PBEsol ΔSCF on r2SCAN+rVV10 geometries run on bare (0001) surface of α-Al2O3, surface O atom (bonded to 5 Al; 2.1 Å below the adsorbate-free surface's top heavy atom; one of 3 alike) beside reacted SiCl4 (split into Cl3Si (on Al and O) and Cl (on Al)), at a coverage of 0.73/nm² (remark: its lab check passed, but had no case like this; other products may be lower) finished: core-level O 1s binding energy (from the vacuum level of the adsorbate-free surface, calibrated to one measured line) = 536.04 eV, core-level O 1s binding-energy shift (relative to the substrate's own line) = 0.58 eV
HSE06 ΔSCF on r2SCAN+rVV10 geometries run on 4H-SiC(0001) surface with one OH bonded to each topmost Si atom, surface O atom (bonded to Si; accepting an H bond from N, accepting 2 H bonds from O; level with the adsorbate-free surface's top heavy atom) beside reacted Zr(NMe2)4 (turned into C8H26N4Zr (with H2 from the slab, on O)), at a coverage of 1.02/nm² (remark: its lab check passed, but had no case like this; an idealized termination; other products may be lower) finished: core-level O 1s binding energy (from the vacuum level of the adsorbate-free surface, calibrated to one measured line) = 533.92 eV
RPBE ΔSCF on r2SCAN+rVV10 geometries run on gaseous tris(acetylacetonato)cobalt (Co(acac)3), O atom (bonded to C and Co; one of 6 alike), single molecule in vacuum finished: core-level O 1s binding energy (from the vacuum level, calibrated to one measured line) = 536.52 eV, core-level O 1s binding-energy shift (relative to O bonded to 2 H in gaseous H2O) = -3.38 eV
RPBE ΔSCF on r2SCAN+rVV10 geometries run on clean Ru(0001), O atom (bonded to Ru) of intact adsorbed RuO4, at a coverage of 0.99/nm² (remark: its lab check passed, but had no case like this; partly dissociated, with a bond stretched by over 18%; at best metastable, as a reacted form is lower) finished: core-level O 1s binding energy (from the Fermi level, calibrated to one measured line) = 529.32 eV
LAK ΔSCF on r2SCAN geometries run on amorphous Al2O3 film between (110)-oriented molybdenum electrodes, O atom (bonded to 4 Al at 1.90 to 2.06 Å; 3.7 Å into the amorphous Al2O3 from the electrode's outer plane) in a stack (remark: atoms' shifts narrowly missed their lab check; one small model of the interface; the stack has a lower, rebuilt form; the oxide's binding energies are probably too high) finished: core-level O 1s binding energy (from the Fermi level, calibrated to one measured line) = 531.71 eV
PBEsol ΔSCF on r2SCAN+rVV10 geometries run on dehydrated a-SiO2 surface carrying free OH groups (1.4 per nm²) alongside strained, exposed Si atoms, O atom (in C2H3O2; bonded to C) of reacted acetic acid (split into C2H3O2 (on Si) and H (on O)), at a coverage of 0.69/nm² (remark: its lab check passed, but had no case like this; one small patch, and a learned potential made the glass; the surface is metastable, as it has a lower form; other products may be lower) finished: core-level O 1s binding energy (from the vacuum level of the adsorbate-free surface, calibrated to one measured line) = 538.16 eV, core-level O 1s binding-energy shift (relative to the substrate's own line) = -0.02 eV
r2SCAN ΔSCF on r2SCAN+rVV10 geometries run on bare monoclinic ZrO2(-111), surface O atom (bonded to 2 Zr, and to Si of the adsorbate; 0.1 Å above the adsorbate-free surface's top heavy atom) beside reacted trisilylamine (split into SiH3 (on O) and H6NSi2 (on Zr)), coverage 0.75 per nm² (remark: its lab check passed, but had no case like this; other products may be lower) finished: core-level O 1s binding energy (from the vacuum level of the adsorbate-free surface, calibrated to one measured line) = 536.29 eV, core-level O 1s binding-energy shift (relative to the substrate's own line) = 1.14 eV, initial-state part of the O 1s shift (relative to the substrate's own line) = 0.33 eV, final-state (screening) part of the O 1s shift (relative to the substrate's own line) = 0.81 eV
HSE06 ΔSCF on r2SCAN+rVV10 geometries run on hydroxylated (111)-oriented MgO slab with 13.1 bridged OH groups per nm², surface O atom (bonded to 2 H and 3 Mg; donating an H bond to Cl, donating an H bond to O; 0.2 Å above the adsorbate-free surface's top heavy atom) beside intact adsorbed TiCl4, at a coverage of 1.09/nm² (remark: its lab check passed, but had no case like this; a bond of the surface opens) finished: core-level O 1s binding energy (from the vacuum level of the adsorbate-free surface, calibrated to one measured line) = 536.22 eV, core-level O 1s binding-energy shift (relative to the substrate's own line) = 4.13 eV